Calculated properties

* HfTiSe₂Te₂, nanosheet, +2.4% in-plane uniaxial strain perpendicular to the shortest lattice vector, other dimensions fixed: DFT-PBEsol work function Φ 5.07 eV
* FeSbSe₄, nanosheet: DFT-r2SCAN (remark: not the ground state; doubtful) work function Φ 5.14 eV
* TiSnS₄, nanosheet, biaxial strain ε∥ = -1.5%: DFT-PBE (remark: doubtful) work function Φ 6.28 eV
* HfTaS₂Te₂, nanosheet, biaxial strain ε∥ = +1%: DFT (LDA) work function Φ 4.77 eV
* TiTaS₂Te₂, nanosheet: DFT-PBE work function Φ 4.76 eV
* TaMoSe3S, sheet: DFT-PBE (remark: doubtful) work function Φ 5.55 eV
* Ge3S2Te3Se, sheet: DFT-PBEsol (remark: doubtful) work function Φ 5.08 eV
* TaVNb2S8, sheet, +2.4% biaxial strain in its plane: DFT-PBEsol work function Φ 5.50 eV
* TaMoTe₄, nanosheet: DFT-PBEsol work function Φ 5.04 eV
* HfSeTe, nanosheet: DFT-PBE work function Φ 4.75 eV
* TiSSe, nanosheet: DFT-PBEsol work function Φ 5.44 eV
* ReSSe, sheet: DFT-PBEsol work function Φ 4.25 eV